DFT results

Compound; Case; Functional; Remark; Result
pristine (100) surface of TiN; "reaction [C5H7O2]* + Ru(cymene)(chd) → [C5H7O2]Ru(cymene)* + chd (Ru(cymene)(chd) = (1,3-cyclohexadiene)(p-cymene)ruthenium) at a full inhibitor layer of acetylacetone (enol) (bound by Hacac → C5H7O2* + ½ H2; 3.4 per nm²), less one molecule per cell,, 1.78 nm² cell"; optB88-vdW//r²SCAN+rVV10; "not checked against measurements; a higher saddle may lie on the way; from a constrained structure, not a true saddle"; apparent activation energy relative to the separated reactants 1.96 eV
W(110) with a (2×1) array of threefold-coordinated O adatoms at a coverage of 0.5 ML; "reaction Ru(tmm)(CO)3 → Ru(tmm)(CO)2* + CO* (Ru(tmm)(CO)3 = tricarbonyl(trimethylenemethane)ruthenium) at a full inhibitor layer of (dimethylamino)trimethylsilane (bound by SiMe3(NMe2) → SiC3H9* + C2H6N*; 1.2 per nm²), less one molecule per cell,, 1.70 nm² cell"; rev-vdW-DF2//r²SCAN+rVV10; "not checked against measurements; other bonds change too"; reaction energy with the products still adsorbed, referenced to the separated reactants -0.40 eV
disordered RuO2 layer on Ru(0001), with 3.8 OH per nm² (a model of ruthenium's native oxide); "tricarbonyl(trimethylenemethane)ruthenium adsorbed on a full inhibitor layer of butylphosphonic acid (bound by BuPO3H2 + OH* → PC4H10O3* + H2O; 3.8 per nm²), less one molecule per cell,, 1.57 nm² cell"; r²SCAN+rVV10; "not checked against measurements; its electronic state is in doubt; one patch of a glass that a learned potential made; the reference layer relaxed to a lower form"; molecular E_ads, negative for exothermic adsorption -0.59 eV
α-cristobalite SiO2(101) with 4.9 NH2 per nm²; reaction N-H* + MoOCl4 → N-MoOCl3* + HCl, 1.63 nm² cell; HSE06-D3(BJ)//r²SCAN+rVV10; "not checked against measurements; the slab has a lower form; the surface is metastable, as it has a lower form"; ΔE_rxn (separated reactants → separated products) -0.55 eV
bare Cu(111); "bis(diethylamino)silane adsorbed on a full inhibitor layer of aniline (bound by aniline → C6H6N* + ½ H2; 5.4 per nm²), 1.48 nm² cell"; r²SCAN+rVV10; -; "smallest adsorbate–inhibitor H–H separation 2.18 Å; Si height of the precursor above the pristine layer's top heavy atom 3.9 Å; net Bader charge of the adsorbed molecule 0.00 e"
(110)-oriented silicon terminated with one hydrogen per topmost surface atom; reaction Si-H* + MoCl5 → Si-MoCl4* + HCl, 1.25 nm² cell, gas at 10 Pa; transition-state theory on rev-vdW-DF2//r²SCAN+rVV10; not checked against measurements; "E_a,des of the gaseous product at 250 °C (Arrhenius) 0.08 eV; lg(k_des/s⁻¹) for gaseous product desorption, T = 250 °C 13.0"
a-HfO2 with an OH site density of 6.7 sites/nm²; "reaction O-H* + HfCl4 → O-HfCl3* + HCl at a full inhibitor layer of CF3C2H4SH (bound by CF3C2H4SH + OH* → C3H4SF3* + H2O; 3.3 per nm²), less one molecule per cell,, 1.19 nm² cell"; r²SCAN+rVV10; one patch of a glass that a learned potential made; "q_Bader of the reacting O atom at the transition state -1.26 e; q_Bader of the reacting H atom at the transition state 0.47 e; q_Bader of the reacting Hf atom at the transition state 2.48 e; q_Bader of the reacting Cl atom at the transition state -0.52 e"
TiSi2(001) (C54, bare) vs. SiO2 (amorphous, 4.1 OH/nm²); initial uptake of (2,4-dimethylpentadienyl)(ethylcyclopentadienyl)ruthenium with no inhibitor, precursor at 10 Pa; transition-state theory on r²SCAN+rVV10 (no better than guessing on published processes); "this method missed its lab check on sticking probabilities; first steps on ideal surfaces, not a film's selectivity; one patch of a glass that a learned potential made; the limits are for a further step that takes 1 s or no time; the slab has a lower form; this approach missed its lab check on selectivity; uptake on SiO2 is rough; uptake on TiSi2(001) may be too high"; "lower limit of log10 of the uptake rate on TiSi2(001) over that on SiO2 at 150 °C 0.0; upper bound on log10(r_TiSi2(001)/r_SiO2) at 150 °C 7.8"
bare Ir(111) surface; "reaction Ru(tmm)(CO)3 → C7H5O3Ru* + H* (by C-H scission; Ru(tmm)(CO)3 = tricarbonyl(trimethylenemethane)ruthenium) at a full inhibitor layer of aniline (bound by aniline → aniline*; 1.3 per nm²), 1.59 nm² cell, gas at 10 Pa"; transition-state theory on rev-vdW-DF2//r²SCAN+rVV10; "not checked against measurements; other bonds change too; with estimated vibrations"; "log10 of the site-normalized net reaction rate in s⁻¹ at 150 °C, with competing channels neglected 4.2; log10 of the site-normalized net reaction rate in s⁻¹ at 250 °C, with competing channels neglected 4.2; log10 of the site-normalized net reaction rate in s⁻¹ at 350 °C, with competing channels neglected 4.1"
bare Ru(0001) surface; "reaction Ru(EtCp)2 → C14H17Ru* + H* (by C-H scission; Ru(EtCp)2 = bis(ethylcyclopentadienyl)ruthenium) at a full inhibitor layer of phenylphosphonic acid (bound by PhPO3H2 → PC6H6O3* + ½ H2; 1.9 per nm²), less one molecule per cell,, 1.57 nm² cell, gas at 10 Pa"; transition-state theory on optB88-vdW//r²SCAN+rVV10; "not checked against measurements; with estimated vibrations"; "log10 of the site-normalized net reaction rate in s⁻¹ at 150 °C, with competing channels neglected 4.2; log10 of the site-normalized net reaction rate in s⁻¹ at 250 °C, with competing channels neglected 4.1; log10 of the site-normalized net reaction rate in s⁻¹ at 350 °C, with competing channels neglected 4.1"
bare Rh(111) versus methylated amorphous SiO2 (a model of SiOCH), with 2.8 Si-CH3 and 1.4 OH per nm²; initial uptake of bis(ethylcyclopentadienyl)ruthenium with no inhibitor, precursor at 10 Pa; transition-state theory on r²SCAN+rVV10 (no better than guessing on published processes); "this method missed its lab check on sticking probabilities; first steps on ideal surfaces, not a film's selectivity; one patch of a glass that a learned potential made; the limits are for a further step that takes 1 s or no time; the slab may have a lower form; this approach missed its lab check on selectivity; uptake on Rh(111) may be too high; uptake on SiOCH may be too high"; "lower estimate of log10 of the relative uptake rate, Rh(111) vs. SiOCH, at T = 150 °C 18.8; upper bound of log_10(r_Rh(111)/r_SiOCH), r = uptake rate, at 150 °C 22.8"
a-TiO2 (4.1 OH/nm²) bearing O-MoH(C5H5)2* formed by O-H* + Cp2MoH2 → O-MoH(C5H5)2* + H2; H2 adsorbed, 1.46 nm² cell; r²SCAN+rVV10; one patch of a glass that a learned potential made; "closest approach of the molecule's H to any surface O atom 2.63 Å; net Bader charge of the adsorbed molecule 0.00 e"
amorphous Al2O3 with 7.2 OH per nm², carrying the product of O-H* + RuCpEt(CO)2 → O-RuEt(CO)2* + CpH; H2 adsorbed, 1.11 nm² cell; transition-state theory on HSE06-D3(BJ)//r²SCAN+rVV10; "not checked against measurements; one patch of a glass that a learned potential made; the precursor's own reaction is doubtful; the slab has a lower form"; "log10 of the first-order rate constant for molecular desorption in s⁻¹ at 150 °C 12.6; log10 of the first-order rate constant for molecular desorption in s⁻¹ at 250 °C 12.6; log10 of the first-order rate constant for molecular desorption in s⁻¹ at 350 °C 12.6; log10 of the first-order rate constant for molecular desorption in s⁻¹ at 450 °C 12.5"